Computed values

[GGA-PBEsol] V3Si (P63/mmc): density of states within about 0.2 eV of the Fermi level = 1.434 states/eV per atom, spin polarisation near the Fermi level = -5.71 %, largest spin moment on one atom = 0.107 μB
[r²SCAN] Co1 Ni1 Pd2 (No. 10): density of states within about 0.2 eV of the Fermi level = 0.999 states/eV per atom, mean Fermi velocity = 3.022 10⁵ m/s, spin polarisation near the Fermi level = -74.42 %, largest spin moment on one atom = 2.108 μB
[revPBE] Hf1 Nb2 Si3 (No. 65): density of states within about 0.2 eV of the Fermi level = 0.491 states/eV per atom
[GGA-PBEsol] Al1 As1 N1 P1 (No. 187), fixed AlBNAs cell: density of states within about 0.2 eV of the Fermi level = 0.211 states/eV per atom, mean Fermi velocity = 12.24 10⁵ m/s
[LDA] CoAg (Pm-3m): density of states within about 0.2 eV of the Fermi level = 1.135 states/eV per atom, spin polarisation near the Fermi level = -73.34 %, largest spin moment on one atom = 1.570 μB
[GGA-PBEsol] Co2 Ni2 Ru1 (No. 166) (remark: not the ground state): density of states within about 0.2 eV of the Fermi level = 1.426 states/eV per atom, spin polarisation near the Fermi level = -43.11 %, largest spin moment on one atom = 1.398 μB
[GGA-PBEsol] Co1 O2 Pt1 (No. 166), +0.75% (11-20) biaxial strain: density of states within about 0.2 eV of the Fermi level = 0.180 states/eV per atom, energy relative to the unstrained cell = 1.700 meV/atom, mean in-plane stress, positive in tension = 4.113 GPa
[GGA-PBEsol] As2 Ga3 Sb1 (No. 156), fixed In3As2Sb cell (remark: doubtful): density of states within about 0.2 eV of the Fermi level = 0.062 states/eV per atom
[rev-vdW-DF2] Mo1 Si4 Ti1 (No. 38): density of states within about 0.2 eV of the Fermi level = 0.582 states/eV per atom
[r²SCAN] ordered GaP0.5Sb0.5 (No. 156), external pressure of 3 GPa: density of states within about 0.2 eV of the Fermi level = 0.016 states/eV per atom
[LDA] B1 C1 Ni4 (No. 97): density of states within about 0.2 eV of the Fermi level = 0.547 states/eV per atom
[SCAN] Mn3 N1 Zn1 (No. 221) (remark: not the ground state): density of states within about 0.2 eV of the Fermi level = 0.354 states/eV per atom, spin polarisation near the Fermi level = -52.19 %, largest spin moment on one atom = 3.424 μB; vs experiment: ordered moment 0.617 μB (cubic, for Mn, 4.2 K, Mn I site)
[rSCAN] F1 K1 N2 W1 (No. 123), fixed RbWN2F cell: density of states within about 0.2 eV of the Fermi level = 0.354 states/eV per atom
[RPBE] Mo1 Na2 O6 Re1 (No. 148): density of states within about 0.2 eV of the Fermi level = 0.277 states/eV per atom
[LDA] Pb1 Sc1 Y1 (No. 139): density of states within about 0.2 eV of the Fermi level = 1.390 states/eV per atom
[SCAN] Co2PtNi (C2/m), +3.6% biaxial strain in the (001) plane, other dimensions held: density of states within about 0.2 eV of the Fermi level = 0.728 states/eV per atom, mean Fermi velocity = 3.886 10⁵ m/s, spin polarisation near the Fermi level = -55.00 %, largest spin moment on one atom = 2.078 μB
[RPBE] Nb1 Te2 (No. 160): density of states within about 0.2 eV of the Fermi level = 0.913 states/eV per atom, mean Fermi velocity = 2.552 10⁵ m/s
[LDA (VWN)] ordered Ta0.5Nb0.5N (No. 187): density of states within about 0.2 eV of the Fermi level = 0.191 states/eV per atom, mean Fermi velocity = 4.602 10⁵ m/s
[PBE+D3] SbBP2 (P3m1): density of states within about 0.2 eV of the Fermi level = 0.341 states/eV per atom, mean Fermi velocity = 4.377 10⁵ m/s
[GGA-PBEsol] Si4C (C2/m), at 3 GPa: density of states within about 0.2 eV of the Fermi level = 0.095 states/eV per atom
[AM05] Al1 C1 Cr1 Ta1 (No. 164), external pressure of 15 GPa: density of states within about 0.2 eV of the Fermi level = 0.384 states/eV per atom
[WC] Br1 In2 Ni3 P1 (No. 160), (0001) biaxial strain, ε∥ = +2%, ε⊥ = 0: density of states within about 0.2 eV of the Fermi level = 0.465 states/eV per atom
[PBE+D3(BJ)] Ge2 Na1 Zn2 (No. 139), +2% strain along [001], no Poisson relaxation: density of states within about 0.2 eV of the Fermi level = 0.194 states/eV per atom, energy relative to the unstrained cell = 2.753 meV/atom, uniaxial stress, positive in tension = 2.249 GPa
[r²SCAN] cubic YSn3 (remark: doubtful): density of states within about 0.2 eV of the Fermi level = 0.452 states/eV per atom, mean Fermi velocity = 7.279 10⁵ m/s